Task: estimate the DFT (r2SCAN) result for ordered W₀.₅Mo₀.₅Ru₃ (#187).
Answer: interband ε_2 at 0.5 eV 131, interband ε_2 at 0.75 eV 50, interband ε_2 at 1 eV 50, interband ε_2 at 1.25 eV 48, interband ε_2 at 1.5 eV 39 and interband ε_2 at 2 eV 41